Computed values

formula; symmetry; system; method; remark; result
α-Al2O3; -; Re atom occupying an Al lattice site; DD-RSH-CAM; -; "r_min(Re–O), charge state q = -2 2.14 Å; Re displacement from the ideal lattice site, charge state -2 0.14 Å"
ferroelectric orthorhombic HfO2; -; Re atom occupying a Hf lattice site; HSE06; -; "r_min(Re–O), charge state q = +3 1.76 Å; Re displacement from the ideal lattice site, charge state +3 0.06 Å; r_min(Re–O), charge state q = +2 1.82 Å; Re displacement from the ideal lattice site, charge state +2 0.05 Å; r_min(Re–O), charge state q = +1 1.95 Å; Re displacement from the ideal lattice site, charge state +1 0.05 Å"
A-La2O3; -; Re atom occupying a La lattice site; DD-RSH-CAM; -; "r_min(Re–O), charge state q = 0 1.91 Å; Re displacement from the ideal lattice site, charge state 0 1.04 Å; r_min(Re–O), charge state q = -1 2.00 Å; Re displacement from the ideal lattice site, charge state -1 1.07 Å; r_min(Re–O), charge state q = -4 2.01 Å; Re displacement from the ideal lattice site, charge state -4 0.97 Å"
bixbyite In2O3; No. 206; Re atom occupying an In lattice site, 24d Wyckoff site with 6 oxygen neighbors, average site–O distance 2.19 Å; HSE06; this charge state isn't settled; "r_min(Re–O), charge state q = +4 1.80 Å; Re displacement from the ideal lattice site, charge state +4 0.05 Å; r_min(Re–O), charge state q = +3 1.81 Å; Re displacement from the ideal lattice site, charge state +3 0.06 Å; r_min(Re–O), charge state q = +2 1.92 Å; Re displacement from the ideal lattice site, charge state +2 0.03 Å"